DFT results

Within r2SCAN, Y2Zn5Sn [Cmcm] is found to have a reflectivity at 450 nm of 50 %, a reflectivity at 550 nm of 50 %, a reflectivity at 633 nm of 56 % and a reflectivity at 650 nm of 56 %. Sc3RhB7 [Cmcm] was studied in r2SCAN, where its reflectivity at 450 nm equals 43 %, its reflectivity at 550 nm equals 44 %, its reflectivity at 633 nm equals 45 % and its reflectivity at 650 nm equals 45 %. HfRh7As2 [I4/mmm] was studied in r2SCAN, where its reflectivity at 450 nm equals 55 %, its reflectivity at 550 nm equals 58 %, its reflectivity at 633 nm equals 57 % and its reflectivity at 650 nm equals 57 %. Within r2SCAN, intermetallic Pd14GaSn [P4/mmm] is found to have a reflectivity at 450 nm of 59 %, a reflectivity at 550 nm of 63 %, a reflectivity at 633 nm of 68 % and a reflectivity at 650 nm of 68 %.